| Formula | Symmetry | Case | Theory | Remark | Result |
|---|---|---|---|---|---|
| KNaSbH | P3m1 | - | r2SCAN | - | length of lattice vector a 5.401 Å; lattice parameter c 4.632 Å; crystal density 2.623 g/cc; mean distance to the closest neighbouring atom 2.444 Å; average distance from Sb to the nearest atom 1.743 Å |
| CoAl3 | P4/mmm | cell parameters taken from TiAl3 | r2SCAN | - | density of electronic states g(E) within roughly 0.2 eV on either side of the Fermi level 0.422 states/eV per atom; average Fermi velocity 6.611 10⁵ m/s; Drude plasma energy ħω_p averaged over directions 6.602 eV; unscreened plasma energy in the basal plane 6.778 eV; Drude ħω_p (c-axis component) 6.234 eV; direction-averaged resistivity scaling figure of merit (ρ0λ) 9.817 10⁻¹⁶ Ω m² |
| PdAuNiSn | P3m1 | - | WC | - | volume 17.8 Å3/atom |
| RbAlSbH | P3m1 | - | WC | - | volume 26.2 Å3/atom |
| In2Al4P3Sb3 | P3m1 | - | HSE06 | - | theoretical energy band gap 0.25 eV |
| FeRh2In | Fm-3m | - | PBEsol | - | volume 14.6 Å3/atom |
| ZnCd2Al2Te6 | P1 | - | r2SCAN | - | crystal density 5.060 g/cc; mean distance to the closest neighbouring atom 2.650 Å; length of lattice vector a 7.663 Å; length of lattice vector b 7.670 Å; lattice parameter c 8.387 Å; mean radius of the first coordination shell around the tellurium site 2.724 Å |
| Mg2ZnCo2O5 | Imm2 | - | MACE-MPA-0 (machine-learned potential) | without LO-TO splitting | highest optical phonon frequency at Γ 520 1/cm |
| K2SeS | P63mc | +3% biaxial strain in the (0001) plane | HSE06 | - | theoretical direct band gap 2.226 eV |
| ZnGa2SeSTe2 | P1 | - | r²SCAN+D3(BJ)-ATM | - | average high-frequency dielectric constant 7.628; n∞ (orientational average) 2.762 |
| Cs3AgTe | P63/m | -1.5% uniaxial deformation along [0001], cell otherwise fixed | SevenNet-0 (machine-learned potential) | - | energy relative to the unstrained structure 1.000 meV per atom; applied uniaxial stress (σ > 0 for tension) -0.429 GPa |
| B2PSb | R3m | - | MACE-MPA-0+D3(BJ) (machine-learned potential) | - | lowest optical-branch frequency at the BZ center (negative for an imaginary mode) 73.82 1/cm |